First-principles data

Compound & System & Theory & Remark & Quadrupole coupling C_Q of ¹⁷O [MHz] \\
\hline
amorphous In-Ga-Zn-O (In:Ga:Zn = 2:1:2) & O atom (bonded to 3 In and 1 Zn; 3.07 Å from the defect) at an O vacancy (charge +2; the missing O was bonded to 1 In and 3 Zn; nearest metals Zn at 1.8 Å, Zn at 2.7 Å, In at 3.1 Å, Zn at 3.5 Å and Ga at 3.6 Å) & HSE06 on r2SCAN geometries & such values missed their lab check; a learned potential made the glass; includes a lasting rearrangement of the glass & 0.77 \\
amorphous In-Ga-Zn-O (In:Ga:Zn = 2:2:1) & O atom (bonded to 2 In and 2 Ga; 2.41 Å from the defect) at interstitial H (charge -1; as H on metal; nearest metals In at 2.0 Å, Ga at 2.1 Å, In at 2.2 Å, Ga at 2.6 Å and Ga at 3.0 Å) & LAK on r2SCAN geometries & such values missed their lab check; a learned potential made the glass; usually not the lowest form at this charge & 2.60 \\